Computed values

* NiAl (space group P-6m2): DFT-PBE basal-plane resistivity scaling figure of merit (ρ_0λ) 14.22 10⁻¹⁶ Ω m², ρλ figure of merit for c-axis transport 6.524 10⁻¹⁶ Ω m²
* hcp Zn (space group P6₃/mmc, hexagonal): LDA (VWN) basal-plane resistivity scaling figure of merit (ρ_0λ) 10.41 10⁻¹⁶ Ω m², ρλ figure of merit for c-axis transport 7.370 10⁻¹⁶ Ω m²
* Al (space group I4₁/amd, tetragonal): DFT (LDA) basal-plane resistivity scaling figure of merit (ρ_0λ) 5.098 10⁻¹⁶ Ω m², ρλ figure of merit for c-axis transport 4.288 10⁻¹⁶ Ω m²
* AlCu (space group R-3m): DFT-PBEsol basal-plane resistivity scaling figure of merit (ρ_0λ) 6.708 10⁻¹⁶ Ω m², ρλ figure of merit for c-axis transport 9.786 10⁻¹⁶ Ω m²
* Al₂PAs (space group R-3m, rhombohedral): DFT-PBEsol basal-plane resistivity scaling figure of merit (ρ_0λ) 13.28 10⁻¹⁶ Ω m², ρλ figure of merit for c-axis transport 15.96 10⁻¹⁶ Ω m²
* β-Sn (space group I4₁/amd, tetragonal): DFT-r2SCAN basal-plane resistivity scaling figure of merit (ρ_0λ) 8.251 10⁻¹⁶ Ω m², ρλ figure of merit for c-axis transport 9.641 10⁻¹⁶ Ω m²
* PbIn (space group R-3m): DFT-PBE basal-plane resistivity scaling figure of merit (ρ_0λ) 9.669 10⁻¹⁶ Ω m², ρλ figure of merit for c-axis transport 10.38 10⁻¹⁶ Ω m²
* tetragonal CsO₂: DFT-PBE basal-plane resistivity scaling figure of merit (ρ_0λ) 24.79 10⁻¹⁶ Ω m², ρλ figure of merit for c-axis transport 8.857 10⁻¹⁶ Ω m²
* ZrVC₂ (space group R-3m, rhombohedral), using the ZrTaC₂ cell parameters: DFT-PBEsol basal-plane resistivity scaling figure of merit (ρ_0λ) 13.37 10⁻¹⁶ Ω m², ρλ figure of merit for c-axis transport 9.745 10⁻¹⁶ Ω m²
* PtSn (space group P63/mmc), on the lattice of AuSn: DFT-PBEsol basal-plane resistivity scaling figure of merit (ρ_0λ) 8.869 10⁻¹⁶ Ω m², ρλ figure of merit for c-axis transport 18.50 10⁻¹⁶ Ω m²
* FeRhNi₂ (space group P3m1, trigonal): DFT-PBE basal-plane resistivity scaling figure of merit (ρ_0λ) 6.134 10⁻¹⁶ Ω m², ρλ figure of merit for c-axis transport 13.43 10⁻¹⁶ Ω m²
* Ti₂MoNi (space group P4/mmm, tetragonal): DFT-PBEsol basal-plane resistivity scaling figure of merit (ρ_0λ) 7.759 10⁻¹⁶ Ω m², ρλ figure of merit for c-axis transport 13.85 10⁻¹⁶ Ω m²
* TiZrC₂ (space group R-3m, rhombohedral): DFT-PBE basal-plane resistivity scaling figure of merit (ρ_0λ) 28.73 10⁻¹⁶ Ω m², ρλ figure of merit for c-axis transport 23.19 10⁻¹⁶ Ω m²
* Nb₂B (space group P-3m1, trigonal), using the Nb₂C cell parameters: DFT-PBEsol basal-plane resistivity scaling figure of merit (ρ_0λ) 8.362 10⁻¹⁶ Ω m², ρλ figure of merit for c-axis transport 14.54 10⁻¹⁶ Ω m²
* AgAl3 (space group I4/mmm): DFT-PBEsol basal-plane resistivity scaling figure of merit (ρ_0λ) 6.465 10⁻¹⁶ Ω m², ρλ figure of merit for c-axis transport 7.275 10⁻¹⁶ Ω m²
* α-Pt₂Si, under an applied pressure of 5 GPa: DFT-PBE basal-plane resistivity scaling figure of merit (ρ_0λ) 17.43 10⁻¹⁶ Ω m², ρλ figure of merit for c-axis transport 6.290 10⁻¹⁶ Ω m²
* RuNiPt2 (space group P4/mmm): DFT-PBEsol basal-plane resistivity scaling figure of merit (ρ_0λ) 4.518 10⁻¹⁶ Ω m², ρλ figure of merit for c-axis transport 5.020 10⁻¹⁶ Ω m²
* hexagonal close-packed K: DFT-PBEsol basal-plane resistivity scaling figure of merit (ρ_0λ) 21.71 10⁻¹⁶ Ω m², ρλ figure of merit for c-axis transport 21.74 10⁻¹⁶ Ω m², energy relative to bcc 2.11 meV/atom
* Au2CuIn (space group P3m1): DFT-PBEsol basal-plane resistivity scaling figure of merit (ρ_0λ) 12.27 10⁻¹⁶ Ω m², ρλ figure of merit for c-axis transport 13.03 10⁻¹⁶ Ω m²
* MoP (space group P-6m2, hexagonal): r²SCAN+rVV10 basal-plane resistivity scaling figure of merit (ρ_0λ) 13.04 10⁻¹⁶ Ω m², ρλ figure of merit for c-axis transport 9.155 10⁻¹⁶ Ω m²
* AuAg₂Cd (space group P3m1, trigonal): DFT-PBE basal-plane resistivity scaling figure of merit (ρ_0λ) 9.708 10⁻¹⁶ Ω m², ρλ figure of merit for c-axis transport 10.98 10⁻¹⁶ Ω m²
* NiAs-type PtBi: DFT-PBEsol basal-plane resistivity scaling figure of merit (ρ_0λ) 8.796 10⁻¹⁶ Ω m², ρλ figure of merit for c-axis transport 11.98 10⁻¹⁶ Ω m²
* NbTaN₂ (space group P-3m1, trigonal), using the HfTaN₂ cell parameters: DFT-PBEsol basal-plane resistivity scaling figure of merit (ρ_0λ) 13.14 10⁻¹⁶ Ω m², ρλ figure of merit for c-axis transport 16.40 10⁻¹⁶ Ω m²
* 3R-TaS2 (space group R3m): vdW-DF-cx basal-plane resistivity scaling figure of merit (ρ_0λ) 10.95 10⁻¹⁶ Ω m², ρλ figure of merit for c-axis transport 343.5 10⁻¹⁶ Ω m²